Calculated properties

Within MACE-MPA-0 (machine-learned potential), orthorhombic BaFePdP2 [F222] is found to have an average volume per atom of 20.0 Å³/atom.